First-principles data

Pca2₁ HfO2 with 6.25% Gd on cation sites, compensated by vacancies on 1.56% of O sites, (111) epitaxial film, +2% biaxial strain, alloy modeled by one Hf30Gd2O63 SQS
functional: r2SCAN
remark: not checked against measurements
lattice constant a: 5.312 Å
lattice constant b: 5.095 Å
lattice constant c: 5.123 Å

H-doped perovskite SrHfO3 (2 interstitial H, 1 Sr-site vacancy in 8 formula units), lowest-energy ordering sampled, stress-free Pm structure, pseudocubic axes labeled so that a ≤ b ≤ c
functional: r²SCAN+rVV10
remark: not checked against measurements
lattice constant a: 4.046 Å
lattice constant b: 4.082 Å
lattice constant c: 4.096 Å
volume per formula unit: 67.64 Å³
mean bond angle at the anions that join octahedra: 156.8 degrees
largest deviation of a cell angle from 90°: 0.1 degrees

perovskite cell of 4 SrTiO3 units with 1 of its titanium atoms replaced by hafnium, (111)-oriented P1 film, misfit strain um = -2%, pseudocubic lattice vectors ordered a ≤ b ≤ c
functional: PBEsol
remark: not checked against measurements; for one orientation of the dopants
lattice constant a: 3.890 Å
lattice constant b: 3.903 Å
lattice constant c: 3.931 Å
volume per formula unit: 59.63 Å³
mean bond angle at the anions that join octahedra: 165.7 degrees
largest deviation of a cell angle from 90°: 1.6 degrees

Pca2₁ ZrO2 with 6.25% La on cation sites, compensated by vacancies on 1.56% of O sites, stress-free, Zr30La2O63 SQS supercell, one configuration
functional: HSE06
remark: not checked against measurements
lattice constant a: 5.301 Å
lattice constant b: 5.085 Å
lattice constant c: 5.129 Å

Pca2₁ HfO2 with 3.12% Sr on cation sites, compensated by vacancies on 1.56% of O sites, (111) epitaxial film, -2% biaxial strain, alloy modeled by one Hf31SrO63 SQS
functional: LDA
remark: not checked against measurements
lattice constant a: 5.150 Å
lattice constant b: 4.947 Å
lattice constant c: 4.986 Å

anatase TiO2 supercell of 16 formula units with 2 Ti replaced by Ga and 1 O vacancy, most stable of the configurations tested, unstressed P2/m structure, axes as in ideal anatase with a ≤ b
functional: LDA
remark: not checked against measurements; its symmetry isn't settled
lattice constant a: 3.701 Å
lattice constant b: 3.778 Å
lattice constant c: 9.652 Å
volume per formula unit: 33.73 Å³
largest deviation of a cell angle from 90°: 0.6 degrees

Er-substituted AlN in the layered hexagonal phase, kept flat, with Er at 25% cation-site occupancy, stress-free, Al36Er12N48 SQS supercell, one configuration
functional: r²SCAN+rVV10
remark: not checked against measurements
lattice constant a: 3.446 Å
lattice constant c: 4.444 Å

NaCl-type zirconium monophosphide
functional: RPBE
lattice constant a: 5.319 Å
measured: a = 5.263 Å (α, NaCl type)

BaTiO3 crystallized in a perovskite lattice, (001) epilayer with -3% biaxial strain, sp. gr. P4mm, pseudocubic a ≤ b
functional: PBEsol
remark: not checked against measurements
lattice constant a: 3.870 Å
lattice constant b: 3.870 Å
lattice constant c: 4.191 Å
volume per formula unit: 62.78 Å³
mean bond angle at the anions that join octahedra: 171.8 degrees

layered hexagonal (held flat) AlN with Zn on 12.5% of the cation sites and compensating vacancies on 4.17% of the N sites, stress-free, one quasi-random Al42Zn6N46 cell
functional: LDA
remark: not checked against measurements
lattice constant a: 3.301 Å
lattice constant c: 4.132 Å

anatase TiO2, (001) film strained 50% of the way to the lattice of CaRuO3, space group I41/amd, the ideal anatase cell's axes a ≤ b
functional: PBEsol
remark: not checked against measurements
lattice constant a: 3.789 Å
lattice constant b: 3.789 Å
lattice constant c: 9.479 Å
volume per formula unit: 34.02 Å³

polar orthorhombic (Pca21) HfO2 with Ta on 12.5% of the cation sites and N on 6.25% of the anion sites, stress-free, one quasi-random Hf28Ta4O60N4 cell
functional: HSE06
remark: not checked against measurements
lattice constant a: 5.233 Å
lattice constant b: 5.014 Å
lattice constant c: 5.053 Å